HSE gives a (110) slab of nickel arsenide (Ni₅As₂) (Ibam, No. 72) (film thickness 10.3 Å) (remark: doubtful: it includes the strain energy of another functional's geometry) a γ_surf of 1.3 J m-2.